| Crystal | Symmetry | Functional | Volume [Å³/atom] |
|---|---|---|---|
| monoclinic ordered InP0.125As0.875 | Pm, No. 6 | PET-OMAD-S (machine-learned potential) | 28 |
| rhombohedral GeGa2Te4 | R-3m, No. 166 | DFT-r2SCAN | 28 |